Calculated properties

DFT-PBEsol predicts that RhNiAl2 [P4/mmm, no. 123] has a bulk modulus of 189 GPa.